DFT results

HSE06 on r²SCAN geometries run on a-InZnO (In:Zn = 1:3), metal with the most spin at an O vacancy (charge +1) (remark: not checked against measurements; a learned potential made the glass; the isotropic part lacks core polarization; such forms are almost never the stable ones; most sites may ionize in a larger cell; some sites ionize in HSE06) finished: isotropic ⁶⁷Zn hyperfine coupling (mean over 10 sites where that is Zn) = 261 MHz, isotropic ⁶⁷Zn hyperfine coupling (lowest of 10 sites where that is Zn) = 172 MHz, isotropic ⁶⁷Zn hyperfine coupling (highest of 10 sites where that is Zn) = 353 MHz, scatter (1σ) of the isotropic ⁶⁷Zn hyperfine coupling (over 10 sites where that is Zn) = 54 MHz
HSE06 on r²SCAN geometries run on amorphous phase of InGaZnO4 (270 K/ps quench), Zn atom (neighbours O at 1.97, 1.98, 2.07 and 2.10 Å; nearest metal Ga at 2.83 Å; 4.38 Å from the defect) at an O vacancy (charge +1; the missing O was bonded to 1 In, 1 Ga and 2 Zn; nearest metals Ga at 1.6 Å, Zn at 2.1 Å, In at 2.3 Å, Zn at 2.7 Å and Ga at 3.4 Å) (remark: not checked against measurements; a learned potential made the glass; the structure isn't a minimum in HSE06; the isotropic part lacks core polarization; this form is never the stable one in HSE06) finished: contact hyperfine coupling to the Zn-67 nucleus = 9.1 MHz, ⁶⁷Zn hyperfine coupling A_xx (smallest-magnitude principal value) = 8.8 MHz, intermediate-magnitude ⁶⁷Zn A-tensor principal component = 9.1 MHz, largest-magnitude principal component of the zinc-67 hyperfine interaction = 9.3 MHz
LAK on r²SCAN geometries run on amorphous In-Ga-Zn-O (In:Ga:Zn = 1:1:2), Zn atom (neighbours O at 1.88, 1.92 and 1.97 Å; nearest metal In at 3.00 Å; 2.42 Å from the defect) at an O vacancy (charge +1; the missing O was bonded to 1 In and 2 Zn; nearest metals Zn at 1.9 Å, In at 2.0 Å, Zn at 2.4 Å, Zn at 2.8 Å and In at 3.4 Å) (remark: not checked against measurements; a learned potential made the glass; the isotropic part lacks core polarization; this form is never the stable one in HSE06) finished: contact hyperfine coupling to the Zn-67 nucleus = 13.5 MHz, ⁶⁷Zn hyperfine coupling A_xx (smallest-magnitude principal value) = 9.9 MHz, intermediate-magnitude ⁶⁷Zn A-tensor principal component = 11.7 MHz, largest-magnitude principal component of the zinc-67 hyperfine interaction = 18.9 MHz
HSE06 on r²SCAN geometries run on amorphous In-Ga-Zn-O (In:Ga:Zn = 5:1:6), Zn atom (neighbours O at 1.89, 1.92 and 1.95 Å; nearest metal Zn at 2.77 Å; 1.81 Å from the defect) at an O vacancy (charge +1; the missing O was bonded to 1 In, 1 Ga and 2 Zn; nearest metals Zn at 1.8 Å, Zn at 1.8 Å, In at 2.6 Å, Ga at 2.9 Å and Zn at 3.5 Å) (remark: not checked against measurements; a learned potential made the glass; it may ionize in a larger cell; the isotropic part lacks core polarization; this form is never the stable one in HSE06) finished: contact hyperfine coupling to the Zn-67 nucleus = 179 MHz, ⁶⁷Zn hyperfine coupling A_xx (smallest-magnitude principal value) = 169 MHz, intermediate-magnitude ⁶⁷Zn A-tensor principal component = 170 MHz, largest-magnitude principal component of the zinc-67 hyperfine interaction = 197 MHz
LAK on r²SCAN geometries run on amorphous In-Ga-Zn-O (In:Ga:Zn = 1:3:6), Zn atom (neighbours O at 1.98, 2.00, 2.03 and 2.10 Å; nearest metal Ga at 3.19 Å; 2.49 Å from the defect) at interstitial H (charge 0; as H on metal; nearest metals Zn at 1.7 Å, In at 2.3 Å, Zn at 2.5 Å, Ga at 2.6 Å and Ga at 3.2 Å) (remark: a learned potential made the glass; the structure isn't a minimum in HSE06; the isotropic part lacks core polarization; this form is never the stable one in HSE06) finished: contact hyperfine coupling to the Zn-67 nucleus = -7.6 MHz, ⁶⁷Zn hyperfine coupling A_xx (smallest-magnitude principal value) = -7.1 MHz, intermediate-magnitude ⁶⁷Zn A-tensor principal component = -7.8 MHz, largest-magnitude principal component of the zinc-67 hyperfine interaction = -7.9 MHz
r2SCAN run on a-GaZnO (Ga:Zn = 1:5), Zn atom (neighbours O at 1.90, 1.98 and 2.00 Å; nearest metal Ga at 2.68 Å; 1.94 Å from the defect) at an O vacancy (charge +1; the missing O was bonded to 1 Ga and 3 Zn; nearest metals Ga at 1.5 Å, Zn at 1.9 Å, Zn at 2.2 Å, Zn at 2.3 Å and Zn at 3.4 Å) (remark: not checked against measurements; a learned potential made the glass; the isotropic part lacks core polarization; this form is never the stable one in HSE06) finished: contact hyperfine coupling to the Zn-67 nucleus = 141 MHz, ⁶⁷Zn hyperfine coupling A_xx (smallest-magnitude principal value) = 129 MHz, intermediate-magnitude ⁶⁷Zn A-tensor principal component = 132 MHz, largest-magnitude principal component of the zinc-67 hyperfine interaction = 162 MHz
LAK on r²SCAN geometries run on a-GaZnO (Ga:Zn = 1:2), Zn atom (neighbours O at 1.93, 1.95 and 1.96 Å; H at 1.68 Å; nearest metal Zn at 2.89 Å; 1.68 Å from the defect) at interstitial H (charge 0; as H on metal; nearest metals Zn at 1.7 Å, Zn at 1.9 Å, Ga at 2.9 Å, Zn at 3.6 Å and Ga at 3.7 Å) (remark: a learned potential made the glass; the structure isn't a minimum in HSE06; the isotropic part lacks core polarization; this form is never the stable one in HSE06) finished: contact hyperfine coupling to the Zn-67 nucleus = -54.0 MHz, ⁶⁷Zn hyperfine coupling A_xx (smallest-magnitude principal value) = -37.4 MHz, intermediate-magnitude ⁶⁷Zn A-tensor principal component = -49.0 MHz, largest-magnitude principal component of the zinc-67 hyperfine interaction = -75.5 MHz
r2SCAN run on a-InZnO (In:Zn = 1:5), Zn atom (neighbours O at 1.95, 2.02, 2.02 and 2.11 Å; H at 1.69 Å; nearest metal Zn at 2.95 Å; 1.69 Å from the defect) at interstitial H (charge 0; as H on metal; nearest metals Zn at 1.7 Å, Zn at 1.7 Å, Zn at 2.4 Å, Zn at 2.7 Å and Zn at 2.8 Å) (remark: a learned potential made the glass; the isotropic part lacks core polarization; this form is never the stable one in HSE06) finished: contact hyperfine coupling to the Zn-67 nucleus = -40.5 MHz, ⁶⁷Zn hyperfine coupling A_xx (smallest-magnitude principal value) = -22.4 MHz, intermediate-magnitude ⁶⁷Zn A-tensor principal component = -38.3 MHz, largest-magnitude principal component of the zinc-67 hyperfine interaction = -60.8 MHz
HSE06 on r²SCAN geometries run on amorphous In-Ga-Zn-O (In:Ga:Zn = 1:1:4), Zn atom (neighbours O at 1.94, 1.99 and 2.09 Å; H at 1.80 and 1.95 Å; nearest metal Zn at 2.96 Å; 1.8 Å from the defect) at an O vacancy holding two H (charge +1; as two H on metals; the missing O was bonded to 2 In and 2 Zn; nearest metals Zn at 2.0 Å, In at 2.0 Å, Zn at 2.2 Å, In at 2.9 Å and Ga at 3.0 Å) (remark: a learned potential made the glass; the structure isn't a minimum in HSE06; the isotropic part lacks core polarization; this form is never the stable one in HSE06) finished: contact hyperfine coupling to the Zn-67 nucleus = -35.9 MHz, ⁶⁷Zn hyperfine coupling A_xx (smallest-magnitude principal value) = -25.1 MHz, intermediate-magnitude ⁶⁷Zn A-tensor principal component = -36.0 MHz, largest-magnitude principal component of the zinc-67 hyperfine interaction = -46.7 MHz
LAK on r²SCAN geometries run on a-GaZnO (Ga:Zn = 1:1), Zn atom (neighbours O at 2.00, 2.13, 2.14 and 2.24 Å; nearest metal Zn at 2.81 Å; 1.55 Å from the defect) with the most spin in its sphere at an O vacancy (charge +1; the missing O was bonded to 1 Ga and 3 Zn; nearest metals Zn at 1.6 Å, Zn at 1.7 Å, Zn at 2.4 Å, Ga at 3.1 Å and Ga at 3.3 Å) (remark: not checked against measurements; a learned potential made the glass; the isotropic part lacks core polarization; this form is never the stable one in HSE06) finished: contact hyperfine coupling to the Zn-67 nucleus = 321 MHz, ⁶⁷Zn hyperfine coupling A_xx (smallest-magnitude principal value) = 310 MHz, intermediate-magnitude ⁶⁷Zn A-tensor principal component = 310 MHz, largest-magnitude principal component of the zinc-67 hyperfine interaction = 343 MHz
LAK on r²SCAN geometries run on amorphous In-Ga-Zn-O (In:Ga:Zn = 1:2:1), Zn atom (neighbours O at 1.96, 1.99, 2.04 and 2.11 Å; nearest metal Ga at 2.96 Å; 4.58 Å from the defect) at an O vacancy (charge +1; the missing O was bonded to 1 In and 2 Ga; nearest metals Ga at 1.8 Å, Ga at 2.3 Å, In at 3.3 Å, In at 3.3 Å and Ga at 3.5 Å) (remark: not checked against measurements; a learned potential made the glass; the isotropic part lacks core polarization; this form is never the stable one in HSE06) finished: contact hyperfine coupling to the Zn-67 nucleus = 8.5 MHz, ⁶⁷Zn hyperfine coupling A_xx (smallest-magnitude principal value) = 8.2 MHz, intermediate-magnitude ⁶⁷Zn A-tensor principal component = 8.6 MHz, largest-magnitude principal component of the zinc-67 hyperfine interaction = 8.8 MHz
HSE06 on r²SCAN geometries run on amorphous Ga-Zn oxide (Ga:Zn = 5:1), Zn atom (neighbours O at 1.89, 1.91 and 1.93 Å; nearest metal Ga at 2.97 Å; 2.3 Å from the defect) at an O vacancy (charge +1; the missing O was bonded to 1 Ga and 2 Zn; nearest metals Ga at 1.9 Å, Zn at 2.3 Å, Zn at 2.5 Å, Ga at 3.3 Å and Ga at 3.5 Å) (remark: not checked against measurements; a learned potential made the glass; the isotropic part lacks core polarization; this form is never the stable one in HSE06) finished: contact hyperfine coupling to the Zn-67 nucleus = 27.1 MHz, ⁶⁷Zn hyperfine coupling A_xx (smallest-magnitude principal value) = 24.3 MHz, intermediate-magnitude ⁶⁷Zn A-tensor principal component = 24.5 MHz, largest-magnitude principal component of the zinc-67 hyperfine interaction = 32.4 MHz
r2SCAN run on a-InZnO (In:Zn = 1:1), Zn atom (neighbours O at 1.94, 1.99, 2.07 and 2.21 Å; H at 1.78 Å; nearest metal In at 3.05 Å; 1.78 Å from the defect) at interstitial H (charge 0; as H on metal; nearest metals Zn at 1.7 Å, Zn at 1.8 Å, In at 2.4 Å, Zn at 3.2 Å and In at 3.3 Å) (remark: a learned potential made the glass; the structure isn't a minimum in HSE06; the isotropic part lacks core polarization; this form is never the stable one in HSE06) finished: contact hyperfine coupling to the Zn-67 nucleus = -42.3 MHz, ⁶⁷Zn hyperfine coupling A_xx (smallest-magnitude principal value) = -34.7 MHz, intermediate-magnitude ⁶⁷Zn A-tensor principal component = -36.0 MHz, largest-magnitude principal component of the zinc-67 hyperfine interaction = -56.1 MHz
r2SCAN run on amorphous In-Ga-Zn oxide (In:Ga:Zn = 2:1:3), Zn atom (neighbours O at 1.99, 2.00, 2.07, 2.12 and 2.16 Å; nearest metal Zn at 3.03 Å; 4.48 Å from the defect) at interstitial H (charge 0; as H on metal; nearest metals Zn at 1.7 Å, Zn at 1.7 Å, Zn at 2.6 Å, Zn at 2.8 Å and Zn at 3.1 Å) (remark: a learned potential made the glass; the isotropic part lacks core polarization; this form is never the stable one in HSE06) finished: contact hyperfine coupling to the Zn-67 nucleus = -15.8 MHz, ⁶⁷Zn hyperfine coupling A_xx (smallest-magnitude principal value) = -11.8 MHz, intermediate-magnitude ⁶⁷Zn A-tensor principal component = -14.6 MHz, largest-magnitude principal component of the zinc-67 hyperfine interaction = -21.0 MHz
LAK on r²SCAN geometries run on amorphous In-Ga-Zn-O (In:Ga:Zn = 4:2:3), Zn atom (neighbours O at 1.88, 1.90 and 1.98 Å; H at 1.75 Å; nearest metal Ga at 2.98 Å; 1.75 Å from the defect) at an O vacancy holding one H (charge 0; as H on metal; the missing O was bonded to 2 In and 1 Zn; nearest metals In at 1.8 Å, Zn at 2.0 Å, In at 2.2 Å, In at 3.5 Å and Ga at 3.5 Å) (remark: not checked against measurements; a learned potential made the glass; it may ionize in a larger cell; the isotropic part lacks core polarization; this form is never the stable one in HSE06) finished: contact hyperfine coupling to the Zn-67 nucleus = 21.7 MHz, ⁶⁷Zn hyperfine coupling A_xx (smallest-magnitude principal value) = 14.2 MHz, intermediate-magnitude ⁶⁷Zn A-tensor principal component = 16.4 MHz, largest-magnitude principal component of the zinc-67 hyperfine interaction = 34.6 MHz
LAK on r²SCAN geometries run on amorphous In-Ga-Zn oxide (In:Ga:Zn = 5:1:3), Zn atom (neighbours O at 1.94, 2.00, 2.02 and 2.21 Å; H at 1.69 Å; nearest metal In at 2.91 Å; 1.69 Å from the defect) at interstitial H (charge 0; as H on metal; nearest metals Zn at 1.7 Å, In at 2.2 Å, Zn at 2.6 Å, Ga at 3.0 Å and Ga at 3.2 Å) (remark: a learned potential made the glass; the structure isn't a minimum in HSE06; the isotropic part lacks core polarization; this form is never the stable one in HSE06) finished: contact hyperfine coupling to the Zn-67 nucleus = -49.6 MHz, ⁶⁷Zn hyperfine coupling A_xx (smallest-magnitude principal value) = -27.3 MHz, intermediate-magnitude ⁶⁷Zn A-tensor principal component = -53.5 MHz, largest-magnitude principal component of the zinc-67 hyperfine interaction = -67.9 MHz
LAK on r²SCAN geometries run on a-InZnO (In:Zn = 1:2), Zn atom (neighbours O at 2.00, 2.01, 2.08, 2.21 and 2.35 Å; H at 1.81 Å; nearest metal Zn at 3.01 Å; 1.81 Å from the defect) at interstitial H (charge 0; as H on metal; nearest metals Zn at 1.8 Å, Zn at 1.8 Å, Zn at 1.9 Å, Zn at 2.8 Å and In at 3.2 Å) (remark: a learned potential made the glass; the isotropic part lacks core polarization; this form is never the stable one in HSE06) finished: contact hyperfine coupling to the Zn-67 nucleus = -18.2 MHz, ⁶⁷Zn hyperfine coupling A_xx (smallest-magnitude principal value) = -5.7 MHz, intermediate-magnitude ⁶⁷Zn A-tensor principal component = -18.7 MHz, largest-magnitude principal component of the zinc-67 hyperfine interaction = -30.1 MHz
r2SCAN run on amorphous In-Ga-Zn-O (In:Ga:Zn = 1:3:2), Zn atom (neighbours O at 1.90, 1.91, 2.05 and 2.11 Å; nearest metal Ga at 2.69 Å; 1.44 Å from the defect) at an O vacancy (charge +1; the missing O was bonded to 2 Ga and 2 Zn; nearest metals Zn at 1.4 Å, Ga at 1.8 Å, Zn at 2.3 Å, Ga at 2.3 Å and Ga at 3.4 Å) (remark: not checked against measurements; a learned potential made the glass; the isotropic part lacks core polarization; this form is never the stable one in HSE06) finished: contact hyperfine coupling to the Zn-67 nucleus = 51.6 MHz, ⁶⁷Zn hyperfine coupling A_xx (smallest-magnitude principal value) = 41.4 MHz, intermediate-magnitude ⁶⁷Zn A-tensor principal component = 46.0 MHz, largest-magnitude principal component of the zinc-67 hyperfine interaction = 67.5 MHz
HSE06 on r²SCAN geometries run on amorphous In-Ga-Zn-O (In:Ga:Zn = 10:1:1), Zn atom (neighbours O at 2.00, 2.02, 2.03, 2.10 and 2.17 Å; H at 1.83 Å; nearest metal Ga at 2.75 Å; 1.83 Å from the defect) at interstitial H (charge 0; as H on metal; nearest metals Zn at 1.8 Å, In at 2.4 Å, Ga at 2.7 Å, In at 3.0 Å and Ga at 3.1 Å) (remark: a learned potential made the glass; the isotropic part lacks core polarization; this form is never the stable one in HSE06) finished: contact hyperfine coupling to the Zn-67 nucleus = -23.9 MHz, ⁶⁷Zn hyperfine coupling A_xx (smallest-magnitude principal value) = -10.8 MHz, intermediate-magnitude ⁶⁷Zn A-tensor principal component = -28.7 MHz, largest-magnitude principal component of the zinc-67 hyperfine interaction = -32.3 MHz
HSE06 on r²SCAN geometries run on amorphous Ga-Zn oxide (Ga:Zn = 2:1), Zn atom (neighbours O at 1.96, 1.99, 2.00, 2.08 and 2.19 Å; nearest metal Ga at 2.79 Å; 4.41 Å from the defect) at interstitial H (charge 0; as H on metal; nearest metals Zn at 1.7 Å, Zn at 1.8 Å, Zn at 2.1 Å, Ga at 3.3 Å and Ga at 3.5 Å) (remark: a learned potential made the glass; the isotropic part lacks core polarization; this form is never the stable one in HSE06) finished: contact hyperfine coupling to the Zn-67 nucleus = -26.5 MHz, ⁶⁷Zn hyperfine coupling A_xx (smallest-magnitude principal value) = -22.7 MHz, intermediate-magnitude ⁶⁷Zn A-tensor principal component = -23.6 MHz, largest-magnitude principal component of the zinc-67 hyperfine interaction = -33.1 MHz